Computed values

the reaction Ir(CH2CHCH2)(CO)3* → Ir(CH2CHCH2)(CO)2* + CO* on Ir(211) precovered with 7.7 NH per nm² (1.82 nm² cell) was studied in harmonic transition-state theory on RPBE//rev-vdW-DF2 (remark: may be too fast, as any rise to the separated fragments isn't counted), where its log10 γ (reaction probability per gas-phase collision with the surface, no blocking by the layer, 300 °C) equals -7.0.
(CH₃)₃CNH₂* → CH₃C(CH₂)(CH₃)NH₂* + H* on Rh(111) precovered with 3.0 PF₃/nm² (A = 1.01 nm²) was studied in harmonic transition-state theory on RPBE//rev-vdW-DF2 (remark: any barrier to entering the layer is left out; may be too fast, as any rise to the separated fragments isn't counted), where its log10 γ (reaction probability per gas-phase collision with the surface, no blocking by the layer, 300 °C) equals -13.7.
HBr* → Br* + H* on Br-precovered Mo(321) (7.2 Br atoms/nm²) (A = 1.11 nm²) was studied in harmonic transition-state theory on RPBE//rev-vdW-DF2 (remark: any barrier to entering the layer is left out; the saddle is mainly another motion than the bond's breaking), where its log10 γ (reaction probability per gas-phase collision with the surface, no blocking by the layer, 300 °C) equals -7.6.
Within harmonic transition-state theory on optB88-vdW//rev-vdW-DF2, the surface reaction (CH₃)₂NNH₂(ads) → N(CH₃)₂(ads) + NH₂(ads) on CH₃-covered Ru(0001) (5.9 CH₃ per nm²) (A = 1.02 nm²) (remark: the same calculation in rev-vdW-DF2 missed its lab check on clean surfaces' barriers; any barrier to entering the layer is left out; may be too fast, as any rise to the separated fragments isn't counted) is found to have a log10 γ (reaction probability per gas-phase collision with the surface, no blocking by the layer, 300 °C) of -0.1.